Calculated properties

Task: estimate the HSE06 result for a BeTlBr3(001) slab in #12 (d_slab = 16.3 Å).
Answer: calculated band gap 4.66 eV

Task: estimate the r²SCAN result for a neutral Ba vacancy (14-fold site) in Ba3Mg4Au4 in Immm (33-atom cell).
Answer: mean outward shift of the defect site's first shell of neighbours -0.028 Å and largest shift of a host atom 0.093 Å

Task: estimate the PBEsol result for a (110) slab of MgF2 (magnesium difluoride) (thickness ≈ 10 Å, Cl substituted for the outermost F).
Answer: electron affinity 3.70 eV

Task: estimate the SOGGA result for Mn3Ga in #221.
Answer: net magnetic moment 1.07 μB/atom
As measured, Mn3Ga (tetragonal D0_22, I4/mmm) has a saturation moment per atom of 0.25 μB (approximate value).

Q: What does rev-vdW-DF2 give for ZrTi2AgN in #123 (remark: doubtful: it includes the strain energy of another functional's geometry)?
A: The formation energy is -0.85 eV/atom.

Q: What does PBEsol give for a neutral O_{i} center in CrNiGe in #63 (24-atom host supercell)?
A: The density of states within about 0.4 eV of the Fermi level is 0.663 states/eV per atom, the net spin moment of the cell is 0.001 μB and the largest spin moment on one atom is 2.336 μB.

Q: What does PBEsol give for a neutral Pd_{Ca} center in CaPdO3 in #63 (30-atom supercell, elemental reference states)?
A: The formation energy is 6.99 eV.

Q: What does r²SCAN give for Ir3Co2 in R-3m?
A: The lattice constant a is 2.667 Å, the lattice constant c is 31.91 Å, the density is 17.60 g/cm³, the mean distance to the nearest neighbour is 2.592 Å and the shortest distance between two atoms is 2.588 Å.